## amorphous InGaZnO4 (cooled at 3 K/ps), O atom (bonded to 2 In, 1 Ga and 1 Zn; to 1 In, 1 Ga and 1 Zn without the defect; 3.52 Å from the defect) at an O vacancy holding two H (charge +2; as one H on metal and a hydroxyl; the missing O was bonded to 1 In, 1 Ga and 1 Zn; nearest metals In at 2.0 Å, Ga at 2.0 Å, Zn at 2.5 Å, Zn at 2.9 Å and Ga at 2.9 Å)
r2SCAN meta-GGA results
remark: not checked against measurements; a learned potential made the glass; without the cell's charged background, about 0.2 eV higher per unit of positive charge; with the core hole its sign may differ
initial-state O 1s core-level binding energy shift relative to the O average in the defect-free film: 0.22 eV
change in the atom's initial-state O 1s binding energy on introducing the defect: 0.17 eV

## slab model of the orthorhombic Pca21 Hf0.5Zr0.5O2 (011) surface (free-standing, 8 cation layers), spontaneous polarization along c, Hf/Zr/Hf/Zr plane sequence, 3 H2O/37 Å² adsorbed on each face, 1 H⁺/37 Å² shifted from the + face to the − face
LDA on r²SCAN+rVV10 geometries results
remark: not checked against measurements; sensitive to the arrangement of H
E_vac(P+ face) − E_vac(P− face): 0.73 eV

## SiCl on the Si-terminated (110) surface of Mo3Si
rev-vdW-DF2 results
q_ads (Bader): -0.21 e
ΔWF on adsorption, 1.35 nm² per adsorbate: 0.22 eV
largest harmonic frequency of the adsorbed species: 566 cm⁻¹

## Pca2₁ Hf0.5Zr0.5O2 with 3.12% Zn on cation sites, compensated by vacancies on 1.56% of O sites, biaxially strained (-2%) (111) film, one Zr16Hf15ZnO63 special quasi-random supercell, monodomain state, direction 1 the long axis and direction 3 the polar axis, with P measured from fluorite
DFT (PBEsol) results
remark: not checked against measurements
elastic stiffness constant C44: 81 GPa
elastic stiffness constant C55: 86 GPa
elastic stiffness constant C66: 121 GPa

## OH-covered amorphous SiO2 (4.1 nm⁻²), etch step (*O)2SiF2 + HF(g) + H2O(g) → (*O)SiF3 + *OH + H2O(g) (HF breaking the Si-O back bond, with H2O as the proton's relay), one Si at the site coordinated before the step to F at 1.58 and 1.58 Å and O at 1.59 and 1.61 Å, 1.45 nm² simulation cell
RPBE//r²SCAN+rVV10 results
remark: r2SCAN+rVV10 missed its lab check on barriers; a better way to the gas may need less; one patch of a glass that a learned potential made; one site of one small amorphous model; the reference surface relaxed to a lower form; the surface is metastable, as it has a lower form
effective barrier including desorption, defined as the largest rise from any state to a later state: 1.04 eV

## amorphous oxide of In and Ga in the atomic ratio 2:1, O atom (bonded to 3 In and 1 Ga; 3.16 Å from the defect) at an O vacancy (charge 0; the missing O was bonded to 2 In and 1 Ga; nearest metals In at 1.5 Å, In at 1.8 Å, Ga at 1.9 Å, Ga at 3.5 Å and In at 3.6 Å)
LAK on r²SCAN geometries results
remark: such values missed their lab check; a learned potential made the glass
¹⁷O NMR quadrupolar coupling parameter C_Q: 1.14 MHz

## wz-GaN:Zn,Hf with 25% Zn and 25% Hf as percentages of all cation sites, σ = 0, Ga24Zn12Hf12N48 SQS (one configuration), lowest path found for P reversal of 48 f.u., no constraint on the path
DFT-LDA results
remark: not checked against measurements
ferroelectric switching energy barrier: 76.0 meV per formula unit

## TiAl (P4/mmm), Ti lattice sites left vacant at random, 5.9 defects per 100 lattice sites, i.e. 12% of the Ti sublattice, static lattice, directionally averaged
r²SCAN + Kubo-Greenwood on PBEsol geometries results
remark: not checked against measurements; a cell changed shape, which a film might not allow
electrical resistivity in the T → 0 limit: 90.4 μΩ·cm
concentration-normalised residual resistivity of the defects: 15 μΩ cm per % of sites

## gas-phase reaction AlH2(nPr) → AlH + C3H8
transition-state theory on PBE0-D3(BJ) results
remark: not checked against measurements
log10 k∞ (s⁻¹) at 200 °C: -13.0
log10 k∞ (s⁻¹) at 300 °C: -8.6
log10 k∞ (s⁻¹) at 400 °C: -5.4

## pristine (110) facet of Mo, ordered monolayer of the phosphonic acid C11H25O4P (R-PO(OH)2 → RPO3H* + ½ H2, R = 11-hydroxyundecyl)
r²SCAN+rVV10 on rev-vdW-DF2 geometries results
remark: this kind of calculation missed its lab check
grafting density σ with minimum energy per molecule (σ = 3.58, 4.09 or 4.77): 4.77 molecules/nm²

## SiCl2CH2CHCH2 on δ-Ni2Si(100), Ni-terminated, in the b < a < c axis setting
r²SCAN+rVV10//rev-vdW-DF2 results
remark: the same calculation in rev-vdW-DF2 missed its lab check
formation energy relative to CH4(g), SiH4(g), HCl(g) and H2(g): -1.26 eV

## the gas-phase reaction Ti(C5Me5)(OMe)3 + HF → TiF(OMe)3 + C5Me5H
CCSD(T)//PBE0-D3(BJ) results
remark: not checked against measurements
ΔH_298K for the reaction: -19.7 kJ mol⁻¹

## pristine InP (110) facet, surface P atom (bonded to 3 In, and to Hf of the adsorbate; 0.3 Å below the adsorbate-free surface's top heavy atom) beside the adsorbed product of the step Hf(NMe2)4 → Hf(NMe2)3* + NMe2*, at a coverage of 0.68/nm²
r²SCAN ΔSCF on r²SCAN+rVV10 geometries results
remark: its lab check passed, but had no case like this; the product may have lower forms
EB(P 2p3/2) (adsorbate-free surface E_vac = 0, calibrated to one experimental line): 133.34 eV
ΔBE(P 2p3/2) vs. the substrate peak: 0.01 eV
initial-state contribution to the P 2p3/2 core-level shift relative to the substrate peak: -0.20 eV
final-state (screening) contribution to the P 2p3/2 binding energy shift from the substrate line: 0.21 eV

## gas-phase ion-pair formation e⁻ + AsH2Ph → AsH2⁻ + Ph⁺ + e⁻
r²SCAN-D4//ωB97X-D3(BJ) results
remark: not checked against measurements
thermochemical threshold at 0 K: 9.95 eV

## Nb_W substitutional defect in amorphous W2N, mean of the per-site values
PBEsol on r²SCAN geometries results
remark: not checked against measurements; a learned potential made the glass
energy of substitution with Nb and W chemical potentials taken from the bulk elements: -0.57 eV

## 2H-MoS2 (P63/mmc) with a substitutional Ta_Mo density of 7.7×10²⁰ cm⁻³ (4.17% of the Mo sublattice), layered bulk, neutral dopants in a periodic supercell, undoped r2SCAN+rVV10 lattice parameters, without SOC
LAK on r²SCAN+rVV10 geometries results
remark: not checked against measurements
EV − EF (undoped host with the same number of holes in jellium): 0.385 eV